Simulation summary

Q: What does MACE-MPA-0 (machine-learned potential) give for Ti3Nb2V2 (C2/m)?
A: The enthalpy of formation is 0.04 eV atom⁻¹.